r2SCAN meta-GGA predicts that 4H-SiC (P63mc) with N on 0.781% of the Si sites (3.8×10²⁰ cm⁻³) (periodic array of neutral dopants, site beside 4 C (quasi-cubic), at the undoped r2SCAN lattice, site symmetry m, no spin-orbit coupling) (remark: not checked against measurements; another form is close in energy, and other methods may prefer it) has a calculated majority-channel N p gap-level centroid, E − E_VBM of 0.95 eV, a calculated lowest energy of the majority-spin N p-like state in the forbidden gap, measured from the valence-band maximum of 0.83 eV, a calculated top of the majority-spin N p level in the gap above the valence band edge of 1.02 eV, an occupation of the in-gap majority-spin N p state of 100 % and a share on N of the majority-spin N p level in the gap of 35 %. BEEF-vdW + harmonic transition-state theory on rescaled rev-vdW-DF2 geometries and vibrations predicts that O out-diffusion at the W(100) surface (O areal density 1.2 nm⁻², from the energetically preferred site 2.15–4.3 Å below the surface to that in the top 2.15 Å) (remark: the same calculation in rev-vdW-DF2 missed its lab check) has a common logarithm of the first-order rate constant (s⁻¹) at 200 °C of 12.0, a common logarithm of the first-order rate constant (s⁻¹) at 300 °C of 12.1 and a common logarithm of the first-order rate constant (s⁻¹) at 400 °C of 12.3. harmonic transition-state theory on r²SCAN+rVV10//rev-vdW-DF2 gives the formation of cyclo[C(CHCH3)CHCHCHCH]* and H* from adsorbed C5H4Et on Rh(100) (remark: the same calculation in rev-vdW-DF2 missed its lab check on barriers) a log10 of the rate constant of the forward reaction in s⁻¹ at 200 °C of 11.7, a log10 of the rate constant of the forward reaction in s⁻¹ at 300 °C of 11.8, a log10 of the rate constant of the forward reaction in s⁻¹ at 400 °C of 11.8 and a 300 °C reverse rate constant per site at unit coverages, log10(k/s⁻¹) of 6.1. ωB97M-V/SMD//B3LYP-D4 with no outer waters gives the [Hf(C2H2O3)(OH)4]²⁻ dianion in the aqueous phase (distorted octahedral, singlet, ligand bound by 1 alcohol O and 1 carboxyl O; ligand, in any protonation state: glycolate) an IAO-derived charge on the hafnium atom of 1.63 e, an intrinsic atomic orbital charge on the glycolate ligand of -1.33 e, a mean q_IAO per OH ligand of -0.57 e and a most positive H atomic charge (IAO) of 0.381 e. ωB97M(2) with measured sublimation enthalpies and rev-vdW-DF2's formation energy of the solid predicts that the reaction NiCp(NO)(g) + 1/3 Si3H8(g) → NiSi(s) + 2/3 CpH(g) + 1/6 CH2CHCCH(g) + CO(g) + NH3(g) (remark: the same calculation in ωB97M-V missed its lab check) has an enthalpy of reaction at 298 K of -2.58 eV. r²SCAN+rVV10 gives C_Se + V_Se (same atomic plane) in a free-standing 2H-MoSe2 ML (remark: a lower bound, as the guest's own compounds aren't counted; not checked against measurements) an E_f (q = 0), Mo-rich, μ_C from graphite of 4.15 eV and an E_f (q = 0), Se-rich, μ_C from graphite of 6.19 eV. HISS gives C on O's site near the interface of amorphous HfO2 on amorphous In3GaZn2O8 (2.5 Å into the amorphous In3GaZn2O8 from interface 1) (remark: one site in one model; one charge is only metastable; the glass itself may hold the carrier; includes a wider rearrangement of the stack; the same calculation in HSE06 missed its lab check) a defect level (+1/0) above EV of a-In3GaZn2O8 of 3.76 eV and a defect level (0/-1) above EV of a-In3GaZn2O8 of 3.20 eV. HSE06 hybrid DFT predicts that the titanium-hydrogen pair (Ti_Si–H_i) in β-trisilicon tetranitride (space group #176) (overall spin moment 1 μB when the defect charge is 0, 0 μB when it is -1, metastable arrangement when it is -1) (remark: a lower electronic state was found; such barriers missed their lab check, and real ones can be far lower) has a classical electron capture barrier at charge 0 from the configuration coordinate diagram of 0.00 eV and a Marcus activation energy for electron capture by the defect in charge state 0 of 0.01 eV. HSE06 on r²SCAN geometries predicts that an O atom (bonded to 2 In and 2 Zn; 3.04 Å from the defect) at an O vacancy (charge +2; the missing O was bonded to 1 Ga and 3 Zn; nearest metals Zn at 2.2 Å, Ga at 2.2 Å, Zn at 2.2 Å, Zn at 2.6 Å and Ga at 3.2 Å) in amorphous In-Ga-Zn oxide (In:Ga:Zn = 2:1:3) (remark: such values missed their lab check; a learned potential made the glass; includes a lasting rearrangement of the glass) has a C_Q (e²qQ/h) of ¹⁷O of 2.88 MHz. HSE06 on r²SCAN geometries gives an O atom (of a hydroxyl; neighbours Ga at 2.05 Å (which has 3 O), Zn at 2.11 Å (4 O), In at 2.34 Å (6 O); H at 0.983 Å; 0.98 Å from the defect) at interstitial H (charge -1; as a hydroxyl; nearest metals Ga at 2.3 Å, Zn at 2.4 Å, Zn at 2.7 Å, In at 2.8 Å and Ga at 2.8 Å) in In-Ga-Zn oxide (amorphous, 1:3:2 metal atomic ratio) (remark: such values missed their lab check; a learned potential made the glass; metals trap two of the electrons, and in HSE06 such forms are almost never as stable as charge +1; includes a lasting rearrangement of the glass) a C_Q (e²qQ/h) of ¹⁷O of -5.78 MHz and an electric field gradient asymmetry parameter of 0.41. r²SCAN + transition-state theory predicts that a single F-for-O substitution in an amorphous oxide with cation composition In:Ga:Zn = 3:1:2 (averaged over sites) (remark: a learned potential made the glass; not checked against measurements; a lower hop is often missed; one hop doesn't show how mobile it is) has a log10 of the F jump frequency per second via the lowest-barrier path, q = +1, at 100 °C of -4.0, a log10 of the F jump frequency per second via the lowest-barrier path, q = +1, at 250 °C of 0.7 and a log10 of the F jump frequency per second via the lowest-barrier path, q = +1, at 400 °C of 3.3. r²SCAN+rVV10 + SOC gives interstitial Cl inside the layer in free-standing monolayer ZrNCl (β) (remark: the same atoms are lower as another defect; its charges may be different centres; such values missed their lab check) an acceptor ionization energy (0/-) of 2.01 eV, a charge-state transition level (0/-) under the CBM of 0.18 eV and a vacuum-referenced (0/-1) charge transition level of -4.93 eV. r²SCAN on HSE06 geometries gives the hafnium-nitrogen pair (Hf_Al–N_O) in alpha-aluminum(III) oxide (space group #167) (charge -1, spin 1/2, about C1 symmetry, nucleus: N with 3 Al at 1.82 to 1.92 Å and 1 Hf at 2.05 Å, part of the defect, 2.05 Å from the atom with the most spin) (remark: in a test radical the isotropic part was over 25% off the all-electron value) an isotropic hyperfine parameter A_iso of ¹⁴N of -0.53 MHz and a dipolar hyperfine coupling T of ¹⁴N (A∥ = A_iso + 2T) of 0.29 MHz. optB88-vdW//rev-vdW-DF2 predicts that SiF3CH3(ads) on HfSi(210) (Si-term., b < c < a) (remark: the same calculation in rev-vdW-DF2 missed its lab check on binding energies) has a harmonic Gibbs free energy of adsorption at 10 Pa and 200 °C of 0.54 eV, a harmonic Gibbs free energy of adsorption at 10 Pa and 300 °C of 0.77 eV and a harmonic Gibbs free energy of adsorption at 10 Pa and 400 °C of 1.00 eV. r²SCAN on r²SCAN+rVV10 geometries gives a surface In atom (bonded to 5 O, and to O of the adsorbate; 0.9 Å below the adsorbate-free surface's top heavy atom) beside intact adsorbed MeOH on pristine bixbyite-type In2O3(111) (surface concentration Γ = 0.56 nm⁻²) a ground-state QTAIM charge of In of 1.92 e and a net Bader charge of the core-ionized indium atom, core-hole charge included of 2.36 e. HISS predicts that a vacancy on the beryllium sublattice (V_Be) in wurtzite beryllium monoxide (space group #186) (total spin moment of 2 μB in the 0 charge state and 1 μB in the -1 charge state) (remark: such values missed their lab check) has an Eem for electron capture at q = 0 (vertical, if radiative) of 7.09 eV, a vertical optical ionization energy, electron to the conduction band, initial charge state -1 of 9.85 eV, a vertical optical emission energy, defect to valence band, charge -1 before capture of 0.99 eV and a vertical photoionization energy for hole emission from charge state 0 of 3.76 eV.